Calculated properties

Substitutional Y (YSi) in diamond cubic silicon (charge 0, spin 1/2, about C1 symmetry, nucleus: Si with 3 Si at 2.32 to 2.35 Å and 1 Y at 2.80 Å, part of the defect and with the most spin) was studied in DD-PBE0 on HSE06 geometries (remark: sensitive to the k-mesh), where its net spin on the atom (in its Voronoi cell) equals 0.279 electrons.

Within r²SCAN on HSE06 geometries, a Cr dopant on a Si site (CrSi) in beta-silicon nitride in No. 176 (charge -1, spin 3/2, about Cs symmetry, nucleus: Si with 4 N at 1.66 to 1.74 Å, 2.97 Å from the atom with the most spin, mean of 2 alike) is found to have a net spin on the atom (in its Voronoi cell) of 0.023 electrons.

A native C interstitial (Cᵢ) in 4H-silicon carbide in No. 186 (4H polytype, charge -1, spin 1/2, about Cs symmetry, nucleus: Si with 4 C at 1.78 to 1.90 Å, 2.53 Å from the atom with the most spin, mean of 2 alike) was studied in r²SCAN on HSE06 geometries, where its net spin on the atom (in its Voronoi cell) equals 0.034 electrons.

A B dopant on a Hf site (BHf) in monoclinic hafnium oxide in No. 14 (charge 0, spin 1/2, about C1 symmetry, nucleus: Hf with 7 O at 2.03 to 2.20 Å, 2.18 Å from the atom with the most spin) was studied in r²SCAN on HSE06 geometries, where its net spin on the atom (in its Voronoi cell) equals -0.013 electrons.

Within PBEsol on HSE06 geometries, C on Si's site next to interstitial O in α-quartz SiO2 in P3221 (charge -1, spin 1/2, about C1 symmetry, nucleus: Si with 4 O at 1.58 to 1.63 Å, 3.59 Å from the atom with the most spin) (remark: this charge is never the stable one) is found to have a net spin on the atom (in its Voronoi cell) of 0.002 electrons.

A P dopant on an Al site (PAl) in α-alumina in No. 167 (charge +1, spin 1/2, about C3 symmetry, nucleus: P with 3 O at 1.64 Å, part of the defect and with the most spin) was studied in PBEsol on HSE06 geometries (remark: this charge is never the stable one), where its net spin on the atom (in its Voronoi cell) equals 0.439 electrons.

Within PBEsol on HSE06 geometries, a Si dopant on a Ga site complexed with a native O interstitial (Si(Ga)–Oᵢ) in β-gallium oxide (charge 0, spin 1/2, on the Ga site with 4 O at a mean 1.84 Å, about C1 symmetry, nucleus: Si with 5 O at 1.69 to 1.76 Å, part of the defect, 1.7 Å from the atom with the most spin) (remark: this charge is never the stable one) is found to have a net spin on the atom (in its Voronoi cell) of -0.009 electrons.

Within PBEsol on HSE06 geometries, a vacancy on the Ge sublattice (VGe) in zinc blende Si₀.₅Ge₀.₅ in No. 216 (an ordered alloy, charge -3, spin 1/2, about C2v symmetry, nucleus: Si with 3 Ge at 2.44 to 2.46 Å, 3.1 Å from the atom with the most spin, mean of 2 alike) (remark: a lower, rearranged state exists; the state is in doubt) is found to have a net spin on the atom (in its Voronoi cell) of 0.014 electrons.

A vacancy on the P sublattice (VP) in zinc blende gallium phosphide in No. 216 (charge -2, spin 1/2, about C2 symmetry, nucleus: Ga with 4 P at 2.37 to 2.39 Å, 4.26 Å from the atom with the most spin, mean of 2 alike) was studied in r²SCAN on HSE06 geometries (remark: this charge is never the stable one), where its net spin on the atom (in its Voronoi cell) equals 0.028 electrons.

Within HSE, F at an interstitial site complexed with H at an interstitial site (Fᵢ–Hᵢ) in monoclinic zirconia in No. 14 (charge -1, spin 1/2, about C1 symmetry, nucleus: Zr with 7 O at 2.06 to 2.23 Å, 3.42 Å from the atom with the most spin) (remark: this charge is never the stable one) is found to have a net spin on the atom (in its Voronoi cell) of 0.030 electrons, a net s spin on the atom (in its PAW sphere) of 0.004 electrons and a net d spin on the atom (in its PAW sphere) of 0.023 electrons.

A vacancy on the Y sublattice (VY) in cubic yttrium oxide in No. 206 (charge -2, spin 1/2, on the Y site with 6 O at a mean 2.28 Å, about C1 symmetry, nucleus: Y with 6 O at 2.11 to 2.41 Å, 2.41 Å from the atom with the most spin) was studied in HSE (remark: this charge is never the stable one), where its net spin on the atom (in its Voronoi cell) equals -0.005 electrons, its net s spin on the atom (in its PAW sphere) equals -0.001 electrons, its net p spin on the atom (in its PAW sphere) equals -0.002 electrons, its net d spin on the atom (in its PAW sphere) equals -0.006 electrons and its net f spin on the atom (in its PAW sphere) equals 0.001 electrons.

Within PBEsol on HSE06 geometries, a Cu dopant on a Ti site (CuTi) in anatase titanium dioxide (charge -1, spin 1, about D2d symmetry, nucleus: Ti with 6 O at 1.87 to 1.98 Å, 3.74 Å from the atom with the most spin, mean of 4 alike) is found to have a net spin on the atom (in its Voronoi cell) of 0.023 electrons.

Ge on N's site in wurtzite AlN in P63mc (charge +1, spin 1, about Cs symmetry, nucleus: Al with 3 N at 1.86 to 1.88 Å and 1 Ge at 2.28 Å, 2.28 Å from the atom with the most spin) was studied in r²SCAN on HSE06 geometries, where its net spin on the atom (in its Voronoi cell) equals 0.051 electrons.